Computed values

parallel bilayer of GaSe-type AlS on GaS in AbbA AbbA stacking, stacking sequence read from the bottom up, capital letters denote anions, lattice-matched by strain | HSE06-D3(BJ) on r²SCAN+rVV10 geometries (remark: not checked against measurements; sensitive to the layer spacing, which this method didn't relax) | energy relative to AbbA BccB stacking 83.58 meV per unit cell
a shorted capacitor of polar (Pca21) ZrO2 (001) between W(110) electrodes, 8 cation planes thick, bcc W strained to fit the film, abrupt single-domain model, polarization counted from cubic fluorite, with 1 O added for each outermost cation at its top interface, polarized toward the top interface | r²SCAN+rVV10 (remark: not checked against measurements; includes any change in the interface's reconstruction) | energy change from the stoichiometric interface (relative to O2 at 0 K, uncorrected) -4.13 eV per O added